Computed values

Crystal & Case & Functional & Remark & E_m(La_Rh–V_Rh) along [-101] [eV] & E_m(La_Rh–V_Rh) along [1-21] [eV] \\
\hline
La diffusion along the coincidence-site-lattice interface between Rh(111) and Al-terminated α-Al2O3(0001) & matched at 3:1 surface cells, rotated by 30°, Al2O3 strained by -2.2% and -2.2% & PBEsol & the same calculation in r2SCAN missed its lab check; an idealized interface; the cell's two interfaces act on each other across the thin layer & 2.67 & 2.67 \\